Simulation summary

| Compound | Case | Method | Remark | Result |
|---|---|---|---|---|
| transition state of the gas-phase ligand exchange Ir(hfac)(CO)2 + AlCl3 → IrCl(CO)2 + Al(hfac)Cl2 | singlet path, step 1 of 2; hfac: hexafluoroacetylacetonate | ωB97X-D3(BJ) | - | modulus of the imaginary frequency ω‡ 63 cm^-1; total Hirshfeld charge of the reactant 1 fragment 0.24 e |
| the transition state of the gas-phase insertion SiH(CH3)3 + GeH2 → CH3GeH2SiH(CH3)CH3 | singlet path | ωB97X-D3(BJ) | - | modulus of the imaginary frequency ω‡ 359 cm^-1; total Hirshfeld charge of the reactant 1 fragment 0.06 e |
| transition state of the gas-phase reaction RuCp2 + Si(OCH3)(OSiH3)3 → Ru(CH3O)Cp + Si(OSiH3)3(cyclo[CHCHCHCHCH]) | singlet path, step 2 of 2; second reactant: a molecular model of a methoxy group; surface modeled: silica | ωB97X-D3(BJ) | another of the model's groups binds in the highest saddle, which may lie too low | modulus of the imaginary frequency ω‡ 172 cm^-1; Ru–O distance for the extra bond between the two reactants 2.18 Å; Mayer bond index of the additional Ru–O bond joining the two reactants 0.26; C–Si distance for the extra bond between the two reactants 2.20 Å; Mayer bond index of the additional C–Si bond joining the two reactants 0.45; total Hirshfeld charge of the reactant 1 fragment 0.29 e |
| the transition state of the gas-phase ligand exchange MoCp2Cl2 + AlCl3 → MoCpCl3 + AlCpCl2 | singlet path, step 1 of 2 | ωB97X-D3(BJ) | spin-contaminated | modulus of the imaginary frequency ω‡ 86 cm^-1; total Hirshfeld charge of the reactant 1 fragment 0.35 e |